First-principles data

DFT-HSE06 gives SrBi2O6 [P-31m] a minimum direct CB1–CB2 splitting near the CBM (HSE06, up to 5 eV) of 2.43 eV. DFT-HSE06 gives Y3AlO6 [Cmc21] a minimum direct CB1–CB2 splitting near the CBM (HSE06, up to 5 eV) of 0.43 eV.